Computed values

| Crystal | Space group | System | Functional | Remark | Result |
|---|---|---|---|---|---|
| francium potassium yttrium chloride Fr₂KYCl₆ | Fm3̄m | - | DFT (PBEsol) | doubtful | m_h* (harmonic average over directions) 2.322 m_0 |
| SrMg2InZn | I4mm | - | hybrid DFT (HSE06) | - | near-Fermi-level density of states (DOS, window half-width ≈ 0.2 eV) 0.504 states/eV per atom |
| W₃S₈O | Cmmm | under 4 GPa pressure | hybrid DFT (HSE06) | without LO-TO splitting | highest optical phonon frequency at Γ 553 cm⁻¹ |
| ordered Hg₀.₂Mg₀.₈S | I4̄m2 | - | DFT (PBEsol) | - | calculated direct band gap 1.872 eV |
| intermetallic MnCo₂Al₄ | R3̄m | - | hybrid DFT (HSE06) | not the ground state | net spin moment 0.50 μB per atom |
| silver(II) oxide | P4₂/mmc | - | DFT (PBEsol) | - | resistivity ρ at 300 K 77.7 μΩ-cm |
| L12 TiPd₃ | - | biaxial ε_∥ = -1.5%, (111) plane | SevenNet-l3i5 (machine-learned potential) | - | lowest zone-centre optic mode frequency (negative when imaginary) 29.28 cm⁻¹ |
| In₃GaSb₂As₆ | P3m1 | - | MS-B86bl | doubtful: it includes the strain energy of another functional's geometry | ΔE_f -0.02 eV atom⁻¹ |